Calculations on scheelite lanthanum niobate with MACE-MPA-0 (machine-learned potential) yield an E_f of -3.28 eV atom⁻¹.
Calculations on hexagonal In2NP (space group P-6m2, hexagonal) with PBE+D3(BJ) yield an E_f of 0.61 eV atom⁻¹.